DFT results

Q: What does r2SCAN give for LaRuSi2 [P2_1/m]?
A: The shear modulus G is 61.5 GPa, the elastic modulus is 158 GPa, the ν is 0.29, the ρ is 6.42 g/cm3, the B is 124 GPa and the universal anisotropy index (5G_V/GR + KV/KR − 6) is 0.85.

Q: What does r²SCAN+rVV10 give for Br8NaPb2Pu [P-1]?
A: The E above hull is 46 meV atom⁻¹, the cohesive energy per atom is 3.34 eV per atom, the ρ is 5.30 g/cm3 and the DFT+SOC formation energy is -1.369 eV per atom.